Simulation summary

In2Sb2Al3As7 (space group R3m) was studied in DFT-HSE06, where its computed VBM–CBM gap equals 0.00 eV.
Sn7S2Se2Te3 (space group C2/m) (+1.5% uniaxial strain along [100]) was studied in DFT-PBEsol, where its computed VBM–CBM gap equals 0.00 eV.